Simulation summary

1. CuAlSTe (Cc), Bi substituting for Te, 1 in 8: DFT-LDA total spin magnetic moment of the cell 0.924 μ_B, maximum site-projected spin moment 0.418 μ_B